We ran PBEsol on tetragonal SnTe3 (110) [P4/mmm, no. 123] (15.7 Å thick film) (remark: doubtful) and found that its work function is 4.5 eV.
When rhombohedral CrSrF6 (11-20) [R-3m, no. 166] (10.7 Å thick film) is calculated with vdW-DF2, the work function is 7.4 eV.